Relaxed structures from a DFT study of the gas-phase abstraction Ta(N(CH3)2)5 + CH3 → Ta(CH3NCH2)(N(CH3)2)4 + CH4

They can include metastable forms and fragments. Learned potentials proposed many of the starting structures.

A free molecule (10 C, 29 H, 5 N and 1 Ta atoms, doublet), relaxed in ωB97X-D3(BJ):
45
pbc="F F F"
Ta -0.017 0.034 -0.033
C -2.708 0.933 1.083
H -2.144 1.261 1.958
H -3.789 1.082 1.033
N -2.018 0.531 -0.026
C -2.829 0.224 -1.194
H -3.544 -0.596 -1.001
H -2.193 -0.078 -2.037
H -3.405 1.114 -1.505
C -0.327 3.003 0.168
H -1.231 3.36 0.697
H 0.394 3.841 0.116
H -0.628 2.754 -0.861
N 0.269 1.852 0.83
C 0.702 2.202 2.166
H -0.129 2.636 2.758
H 1.513 2.956 2.149
H 1.066 1.314 2.699
C 1.662 1.386 -2.19
H 1.847 2.033 -1.322
H 1.272 2.017 -3.012
H 2.631 0.966 -2.521
N 0.721 0.331 -1.853
C 0.429 -0.518 -2.997
H 1.348 -1 -3.382
H -0.011 0.071 -3.824
H -0.281 -1.309 -2.724
C 1.324 -1.59 2.261
H 0.323 -2.044 2.263
H 1.481 -1.113 3.25
H 2.073 -2.403 2.174
N 1.448 -0.637 1.181
C 2.776 -0.059 1.12
H 2.843 0.688 0.316
H 3.061 0.447 2.064
H 3.537 -0.839 0.921
C -1.915 -2.496 0.347
H -2.603 -1.737 0.741
H -1.708 -3.217 1.163
H -2.429 -3.061 -0.456
N -0.692 -1.884 -0.13
C 0.273 -2.903 -0.515
H -0.121 -3.525 -1.342
H 0.514 -3.583 0.324
H 1.215 -2.447 -0.853

The reactants' complex (11 C, 33 H, 5 N and 1 Ta atoms, doublet), relaxed in ωB97X-D3(BJ):
50
pbc="F F F"
Ta 0.076 0.034 -0.13
C 2.857 -0.106 1.037
H 2.823 0.834 0.468
H 3.689 -0.72 0.639
H 3.108 0.142 2.086
N 1.593 -0.819 0.932
C 1.61 -2.008 1.755
H 1.773 -1.759 2.824
H 0.659 -2.547 1.673
H 2.427 -2.696 1.457
C -2.023 -2.336 -0.161
H -2.043 -3.15 0.593
H -2.464 -2.752 -1.089
H -2.676 -1.53 0.196
N -0.681 -1.85 -0.39
C 0.153 -2.915 -0.918
H 0.166 -3.803 -0.255
H -0.215 -3.253 -1.908
H 1.192 -2.583 -1.041
C 0.626 1.427 -2.795
H 1.405 2.204 -2.919
H 0.448 0.971 -3.788
H -0.301 1.92 -2.48
N 1.038 0.425 -1.827
C 2.247 -0.253 -2.263
H 2.085 -0.779 -3.224
H 3.075 0.468 -2.414
H 2.575 -0.991 -1.521
C 0.102 3.035 0.435
H 1.045 3.615 0.398
H -0.289 2.963 -0.589
H -0.623 3.631 1.025
N 0.326 1.719 1.007
C 0.755 1.846 2.381
H -0.045 2.261 3.029
H 1.052 0.873 2.79
H 1.624 2.529 2.468
C -2.677 1.597 0.139
H -2.211 1.931 1.074
H -3.612 1.055 0.392
H -2.976 2.495 -0.438
N -1.769 0.759 -0.611
C -2.397 0.302 -1.841
H -2.631 1.156 -2.506
H -1.733 -0.384 -2.387
H -3.348 -0.23 -1.649
C -1.406 -0.668 2.515
H -2.268 -0.07 2.218
H -0.686 -0.242 3.213
H -1.452 -1.75 2.403
